First-principles data

Crystal, Symmetry, Case, Method, Result
CaCu9Cd2, P4/mbm, "(100) surface, 12.4 Å film", r²SCAN, mean nearest-neighbor separation 2.534 Å; geometric slab thickness excluding atomic radii 11.10 Å; shortest interatomic distance 2.391 Å
tetragonal TiHg2Cd, P4/mmm, "neutral vacant Cd site (Vac_Cd), supercell of 32 atoms", r²SCAN, mean radial displacement of the defect's first coordination shell (positive outward) -0.077 Å; largest atomic shift in the host crystal 0.161 Å